Simulation summary

Mg3Zn5O8 (P3m1), Y substituting for Mg (site 1 of 3), 1 in 9 by GGA-PBEsol -> substitution energy -0.56 eV
ordered Ge0.75Si0.25 (P-6m2, #187), substitutional Ga impurity at the Si site, 1 of 8 replaced by r²SCAN -> substitution energy 0.12 eV
NaAlGe (P4/nmm, #129), substitutional Bi impurity at the Ge site, 1 of 8 replaced by GGA-PBE -> substitution energy 0.39 eV
W2Mo2S5Se3 (Cm), In substituting for Mo (next to 5 S and 1 Se), 1 in 4 by MACE-MPA-0+D3(BJ) (machine-learned potential) -> substitution energy 3.82 eV
NbW2Mo2C5 (P3m1, #156), substitutional Ti impurity at the W site (site 2 of 2), 1 of 8 replaced by r²SCAN+rVV10 (remark: doubtful: it includes the strain energy of another functional's geometry) -> substitution energy 0.37 eV
In2Ge2O7 (Fd-3m), Sn substituting for In, 1 in 8 by GGA-PBEsol -> substitution energy 1.07 eV
MoRe3S4Te4 (R3m, #160), substitutional Br impurity at the S site (next to 3 Re), 1 of 8 replaced by GGA-PBEsol -> substitution energy 1.58 eV
cubic perovskite RbZnF3 (Pm-3m, #221), substitutional Cd impurity at the Zn site, 1 of 8 replaced by GGA-PBE (remark: doubtful: it includes the strain energy of another functional's geometry) -> substitution energy 0.46 eV
fcc Ag, Au substitutional, 1 of 27 replaced by vdW-DF-cx (remark: doubtful: it includes the strain energy of another functional's geometry) -> substitution energy -0.18 eV
Hf2ZrTiO8 (I-4), Cu substituting for Ti, 1 in 4 by RPBE (remark: doubtful: it includes the strain energy of another functional's geometry) -> substitution energy 10.41 eV
CoSn2 (I4/mcm, #140), substitutional Bi impurity at the Sn site, 1 of 16 replaced by GGA-PBEsol -> substitution energy 0.74 eV
CoNiSi4 (R-3m, #166), substitutional As impurity at the Si site (10-fold site), 1 of 16 replaced by SevenNet-l3i5 (machine-learned potential) -> substitution energy 0.48 eV
ordered Sc0.5Ga0.5N (R-3m, #166), substitutional Sn impurity at the Ga site, 1 of 7 replaced by GGA-PBE -> substitution energy 1.83 eV
BaGa2H2 (P-3m1, #164), substitutional F impurity at the H site, 1 of 12 replaced by PBEsol+D3 (remark: doubtful: it includes the strain energy of another functional's geometry) -> substitution energy -3.74 eV
K2WCl6 (Fm-3m, #225), substitutional Cs impurity at the K site, 1 of 8 replaced by PET-MAD-S 1.6 (machine-learned potential) -> substitution energy -0.26 eV
Sn4As3 (R-3m, #166), substitutional In impurity at the Sn site (3-fold site), 1 of 16 replaced by GGA-PBE -> substitution energy 0.04 eV
Ta2WMoC4 (C2), P substituting for C (next to 2 Mo, 3 Ta and 1 W), 1 in 12 by GGA-PBEsol -> substitution energy -0.09 eV
Pb3Sn2S5 (C2/m, #12), substitutional Se impurity at the S site (site 1 of 3), 1 of 15 replaced by PET-OMat-S (machine-learned potential) -> substitution energy 0.00 eV
In2AlAsSb2 (P3m1, #156), substitutional Sn impurity at the In site (next to 1 As and 3 Sb), 1 of 8 replaced by GGA-PBE (remark: doubtful) -> substitution energy 0.55 eV
CaGeSi (Cm), As substituting for Si, 1 in 12 by GGA-PBE -> substitution energy -0.22 eV
SnGe4STe4 (Cm), Br substituting for Te (site 4 of 4), 1 in 12 by PET-OMAD-S (machine-learned potential) (remark: doubtful: it includes the strain energy of another functional's geometry) -> substitution energy -0.28 eV
ordered Ge1.5Si1.5N4 (P-6, #174), substitutional S impurity at the N site (next to 2 Ge and 1 Si), 1 of 16 replaced by MACE-MPA-0 (machine-learned potential) -> substitution energy 2.43 eV
B2 NiAl (Pm-3m), Zn substituting for Ni, 1 in 16 by PET-OMat-S (machine-learned potential) -> substitution energy 1.38 eV
alpha-Sn (Fd-3m), Ga substituting for Sn, 1 in 32 by GGA-PBEsol (remark: doubtful) -> substitution energy -0.08 eV